Calculated properties

PdGa4Al in I4/mcm, neutral Pd-on-Ga antisite, 24-atom cell by r²SCAN => average outward breathing displacement of the defect's nearest neighbours -0.055 Å, largest atomic shift in the host crystal 0.224 Å
Al2RhZr6 in P-62m, neutral aluminum vacancy defect, periodic cell with 27 atoms by r²SCAN => average outward breathing displacement of the defect's nearest neighbours -0.044 Å, largest atomic shift in the host crystal 0.312 Å
In2TlCsI4 in P2/m, neutral cesium vacancy defect, periodic cell with 32 atoms by GGA-PBEsol => average outward breathing displacement of the defect's nearest neighbours -0.092 Å, largest atomic shift in the host crystal 0.317 Å
TiZn2O4 in Imma, neutral titanium vacancy defect, periodic cell with 28 atoms by r²SCAN => average outward breathing displacement of the defect's nearest neighbours 0.221 Å, largest atomic shift in the host crystal 0.333 Å